Computed values

TiZrHfN₃ (I4mm) was studied in GGA-PBEsol, where its lowest optical-branch frequency at the BZ center (negative for an imaginary mode) equals 145.5 1/cm.
Within GGA-PBEsol, zinc-blende AlAs (F-43m) (+3% uniaxial strain along [001]) is found to have a lowest optical-branch frequency at the BZ center (negative for an imaginary mode) of 348.1 1/cm.